CaCoGe2 (Cmcm) by r2SCAN => average QTAIM atomic volume of Ca 13.5 Å^3, average QTAIM atomic volume of Co 14.6 Å^3, average QTAIM atomic volume of Ge 21.0 Å^3
La6Pd5Pt (Immm) by r2SCAN => average QTAIM atomic volume of La 22.0 Å^3, average QTAIM atomic volume of Pd 26.9 Å^3, average QTAIM atomic volume of Pt 29.4 Å^3
(O2)RuF5 (Immm) by r²SCAN+rVV10 => average QTAIM atomic volume of Ru 9.7 Å^3, average QTAIM atomic volume of O 15.1 Å^3, average QTAIM atomic volume of F 15.3 Å^3
Sc7Mg5 (Cm) by r2SCAN => average QTAIM atomic volume of Sc 22.1 Å^3, average QTAIM atomic volume of Mg 25.0 Å^3
CsRbMoS4 (P2_1/m) by r²SCAN+rVV10 => average QTAIM atomic volume of Cs 37.5 Å^3, average QTAIM atomic volume of Rb 27.0 Å^3, average QTAIM atomic volume of Mo 14.5 Å^3, average QTAIM atomic volume of S 34.9 Å^3
GdPa2O6 (Immm) by r2SCAN => average QTAIM atomic volume of Gd 13.8 Å^3, average QTAIM atomic volume of Pa 15.6 Å^3, average QTAIM atomic volume of O 12.5 Å^3
BaPtAs2 (Cmcm) by r2SCAN => average QTAIM atomic volume of Ba 25.4 Å^3, average QTAIM atomic volume of Pt 22.6 Å^3, average QTAIM atomic volume of As 23.0 Å^3
FrCuO (Cmcm) by r²SCAN+rVV10 => average QTAIM atomic volume of Fr 42.5 Å^3, average QTAIM atomic volume of Cu 20.3 Å^3, average QTAIM atomic volume of O 15.6 Å^3
TiCr3Al2C2 (P3m1) by r2SCAN => average QTAIM atomic volume of Ti 9.8 Å^3, average QTAIM atomic volume of Cr 11.3 Å^3, average QTAIM atomic volume of Al 15.5 Å^3, average QTAIM atomic volume of C 10.2 Å^3
C30H24Cl6N4O8Zn2 (P-1) by r²SCAN+rVV10 => average QTAIM atomic volume of N 12.1 Å^3, average QTAIM atomic volume of H 6.2 Å^3, average QTAIM atomic volume of Zn 10.2 Å^3, average QTAIM atomic volume of C 9.0 Å^3, average QTAIM atomic volume of O 15.5 Å^3, average QTAIM atomic volume of Cl 29.8 Å^3
Ba4(HF2)(PF6)3F4 (P-1) by r2SCAN => average QTAIM atomic volume of Ba 24.4 Å^3, average QTAIM atomic volume of P 2.1 Å^3, average QTAIM atomic volume of H 0.9 Å^3, average QTAIM atomic volume of F 14.1 Å^3
Pd6PtAu (C2/m) by r2SCAN => average QTAIM atomic volume of Pd 14.7 Å^3, average QTAIM atomic volume of Pt 16.9 Å^3, average QTAIM atomic volume of Au 17.2 Å^3